1. gas-phase ion-pair formation e⁻ + NbPhCl4 → NbPhCl3⁺ + Cl⁻ + e⁻: r²SCAN-D4//ωB97X-D3(BJ) (remark: not checked against measurements) thermochemical threshold energy at 0 K 6.61 eV